DFT results

| compound | space group | case | functional | result |
|---|---|---|---|---|
| Ca3GeN3 | R-3 | - | r²SCAN | frequency of the lowest Γ-point optical mode (negative values denote imaginary frequencies) 143.5 cm⁻¹; average lattice thermal conductivity at 300 K 6.981 W/(m K); κL perpendicular to c at 300 K 7.262 W/(m K); c-axis phonon thermal conductivity κph at T = 300 K 6.418 W/(m K); directionally averaged lattice thermal conductivity at 300 K without isotope scattering 7.055 W/(m K) |
| tetragonal InAgAuCu | I-4m2 | on the lattice of PdAuAgIn | DFT-LDA | DOS within ~0.2 eV of EF 0.298 states/eV per atom; average vF 12.37 10⁵ m/s |
| FeSi-type manganese monosilicide | - | +1.5% biaxial strain in the (001) plane | r²SCAN | frequency of the lowest Γ-point optical mode (negative values denote imaginary frequencies) 184.5 cm⁻¹ |
| trigonal Pt2TiS3Se3 | P3m1 | - | rVV10 | E_f -0.67 eV per atom |
| monoclinic AlInLi2Se2S2 | C2 | - | GGA-PBEsol | E_f -1.03 eV per atom |
| tetragonal Sn2VTa | I4mm | at 3 GPa | r2SCAN+rVV10+SOC | DOS within ~0.2 eV of EF 0.773 states/eV per atom; average vF 3.152 10⁵ m/s |
| half-Heusler LuPdBi | F-43m | - | r²SCAN | frequency of the lowest Γ-point optical mode (negative values denote imaginary frequencies) 114.7 cm⁻¹ |
| hexagonal VZrB4 | P6/mmm | - | AM05 | DOS within ~0.2 eV of EF 0.314 states/eV per atom |
| orthorhombic InAl3O4 | Amm2 | - | PBEsol+D3(BJ)-ATM | average electron effective mass 0.99 m0 |
| AlB2-type scandium diboride | - | +1.6% biaxial strain in the (0001) plane | DFT-LDA | DOS within ~0.2 eV of EF 0.302 states/eV per atom; average vF 6.011 10⁵ m/s; elastic strain energy 8.349 meV per atom; average in-plane stress (σxx + σyy)/2 (tensile > 0) 8.486 GPa |
| monoclinic BiCaBO4 | C2/m | - | GGA-PBEsol | static dielectric constant ε0 23.1 |
| tetragonal AuMgBa2 | P4/mmm | - | HSE | calculated band gap 0.00 eV |